{"compound": "diffusion of oxygen along a Σ7 (321)[-111] symmetrical tilt grain boundary in face-centered cubic copper", "method": "DFT (r2SCAN)", "remark": "this method missed its lab check", "energy change on segregation from the lowest-energy site in bulk Cu (negative if energetically favourable) [eV]": -0.91}
{"compound": "manganese interfacial diffusion at the coincidence-lattice interface of Cu(111) against N-terminated WC-type TaN(0001)", "system": "coincidence-site match of 4:3 surface cells, θ = 30°, TaN strain -0.6%, -0.6%", "method": "DFT (r2SCAN)", "remark": "this method missed its lab check; an idealized interface", "energy change on segregation from the lowest-energy site in bulk Cu (negative if energetically favourable) [eV]": -0.92}